Calculated properties

rev-vdW-DF2 gives Al(CH₃)₂ClF surface species on a RuAl(100) slab with aluminum termination a shortest Cl–Al bond length between adsorbate and surface of 2.44 Å, a shortest F–Al bond length between adsorbate and surface of 1.86 Å, a d_max(Al-C) within the adsorbate of 1.96 Å, an Al–Cl bond distance in the adsorbate of 2.31 Å and an Al–F bond distance in the adsorbate of 1.81 Å.

ωB97M-V//ωB97X-D3(BJ) gives gaseous GaCl(NMe2) (name: chloro(dimethylamido)gallium) a Ga 4s weight in the excess-electron MO of the relaxed anion of 43 %, a Ga 4p weight in the excess-electron MO of the relaxed anion of 24 %, a Cl 3p weight in the excess-electron MO of the relaxed anion of 14 %, a N 2p weight in the excess-electron MO of the relaxed anion of 8 % and an RMS radius of the excess-electron orbital in the relaxed anion of 2.0 Å.

HSE06 on r2SCAN geometries predicts that an O atom (bonded to 1 In, 2 Ga and 1 Zn; 2.75 Å from the defect) at an O vacancy holding one H (charge -1; as H on metal; the missing O was bonded to 1 In, 1 Ga and 1 Zn; nearest metals In at 1.5 Å, Ga at 1.6 Å, Ga at 2.6 Å, Ga at 3.5 Å and Ga at 3.6 Å) in InGaZnO₄ (amorphous) (remark: such values missed their lab check; a learned potential made the glass; the structure isn't a minimum in HSE06; metals trap two of the electrons, and in HSE06 such forms are almost never as stable as charge +1) has a ¹⁷O quadrupolar coupling constant C_Q of 2.76 MHz.

PBE0-D3(BJ)//ωB97X-D3(BJ) predicts that the gas-phase dissociation Y(SiH3)Cl2 → Y(SiH3)Cl + Cl (remark: not checked against measurements) has a BDE(0 K) of 5.29 eV.

DD-r2SCAN gives a Cu substitutional on In in bixbyite indium(III) oxide (In site type: 6 × O at mean 2.18 Å, spin polarization 3 μB at q = +1 and 2 μB at q = 0) (remark: the spin is unsure) a mass-weighted atomic displacement between the relaxed +1 and 0 charge states of 3.09 amu^½ Å and a largest single-atom relaxation between charge states +1 and 0 of 0.25 Å.

rev-vdW-DF2//r2SCAN+rVV10 predicts that the reaction F* + RuO4 → RuO4F* (bound by one of its O in the place of that F) on a-Si₃N₄ with 4.3 F/nm² and 4.3 NH/nm² (1.16 nm² periodic slab model) (remark: not checked against measurements; its edge-sharing tetrahedra may be unusually reactive; one patch of a glass that a learned potential made; the slab has a lower form) has an energy of the adsorbed products relative to the separated reactants of 0.92 eV.

r2SCAN+rVV10 predicts that an adsorbed molybdenum cluster of 5 atoms on clean α-MoO₃(010) (lowest-energy structure found, unreacted with the surface) (remark: this method missed its lab check; an atom lies within the surface; a larger cell may hold a lower, longer shape; the program warned about an electronic state) has a detachment energy of one atom to an isolated adatom of -0.02 eV.

rev-vdW-DF2 predicts that the reaction cyclo[CCH(O)CH2CHCHCH]* → cyclo[CCH(O)CHCHCHCH]* + H* on Ru(10-11) (remark: not checked against measurements) has a reaction energy E_rxn, non-interacting separate adsorbates of -0.48 eV.

HSE06 + transition-state theory with r2SCAN prefactors gives missing oxygen atom in amorphous In-Ga-Zn oxide with In, Ga and Zn in the atomic ratio 1:1:4 (156-atom cell, configuration 4) (remark: a learned potential made the glass; not checked against measurements; the highest saddle's energy is only estimated) an Arrhenius Ea of defect diffusivity D, charge +2, 100–400 °C of 1.52 eV and a log10 of the diffusion prefactor in cm²/s (charge +2, 100 to 400 °C) of -0.7.

r2SCAN+rVV10 predicts that a C atom (in C6H15HfO3; bonded to 3 H and C; one of 3 alike) of the adsorbed product of the step O-H* + Hf(OEt)4 → O-Hf(OEt)3* + EtOH on (101) surface of α-cristobalite SiO₂ with a single-silanol density of 4.9 nm⁻² (θ = 0.61 nm⁻²) (remark: the product may have lower forms) has a C-H bond distance of 1.09 Å, a C-C bond distance of 1.52 Å and a vertical distance above the highest heavy atom of the adsorbate-free surface of 1.7 Å.

optB88-vdW//rev-vdW-DF2 gives adsorbed Al(CH₃CH(CH₂)CH₃)3 on the aluminum-terminated (110) surface of Al₃Ti (remark: the same calculation in rev-vdW-DF2 missed its lab check on binding energies) a Gibbs free energy change on adsorption (harmonic) at 200 °C and 10 Pa of 0.30 eV, a Gibbs free energy change on adsorption (harmonic) at 300 °C and 10 Pa of 0.61 eV and a Gibbs free energy change on adsorption (harmonic) at 400 °C and 10 Pa of 0.91 eV.

PBEsol + Boltzmann transport with a constant mean free path gives ThCr2Si2-type BaNi₂As₂ (geometry optimized at the r²SCAN level) (remark: the same calculation in r2SCAN missed its lab check; a component's sign depends on the scattering that is assumed; so anisotropic that a polycrystal's value can lie far from the mean) a low-field Hall coefficient R0 for H ∥ a at T = 295 K of -0.916 ×10⁻¹⁰ m³/C, an ordinary weak-field Hall coefficient at 295 K with the field along the c axis (negative for electron-like carriers) of 0.574 ×10⁻¹⁰ m³/C and a directional mean of the ordinary Hall coefficient for ωcτ ≪ 1 at 295 K (RH < 0 for electrons) of -0.419 ×10⁻¹⁰ m³/C.

PBE0-D3(BJ) gives gaseous ZnMe(CH2tBu) a molecular dipole moment of 0.26 D, a HOMO level of -6.83 eV, a calculated HOMO/LUMO gap, ΔEH-L of 6.48 eV, a zero-point vibrational correction of 482.2 kJ/mol, a S°(298 K) of 424 J/(mol K) and a harmonic frequency of the strongest IR band of 3114 cm-1.

optB88-vdW//r2SCAN+rVV10 predicts that the reaction O-H* + Hf(MeCp)2Me2 → O-Hf(MeCp)Me2* + MeCpH (Hf(MeCp)2Me2 = dimethylbis(methylcyclopentadienyl)hafnium) at a full inhibitor layer of butanethiol (bound by BuSH + OH* → C4H9S* + H2O; 3.3 per nm²) on amorphous HfO₂ film surface with an areal OH density of 6.7/nm² (1.19 nm² periodic slab model) (remark: not checked against measurements; a higher saddle may lie on the way; a surface atom is drawn up, over an unknown barrier; an unconfirmed saddle; one patch of a glass that a learned potential made) has an ETS relative to the separated reactants of 1.84 eV, a ΔE‡ (from the adsorbed state) of 2.93 eV and a transition-state destabilization by the inhibitor (positive if raised), inhibited minus uninhibited surface at their respective best sites of 2.05 eV.

PBEsol at r2SCAN's lattice gives a pair made of a B substitutional on Mg and a Na substitutional on Mg in magnesium oxide (charge state 0, Cs symmetry) an average distance between the defect B atom and 3 neighboring O atoms of 1.413 Å and an average distance between the defect Na atom and 3 neighboring O atoms of 2.163 Å.

GGA-PBEsol gives the band of the O-H stretch of OH bonded to Si (2 modes per cell) at the reacting site before the step O-H* + MoO2Cl2 → O-MoO2Cl* + HCl on silicon (100)-(2×1) surface with one OH group and one hydrogen atom per dimer and the groups lined up on one side of the row (slab model with a cell area of 1.2 nm²) an intensity-weighted ⟨ν̃_harm⟩ of 3675 cm-1.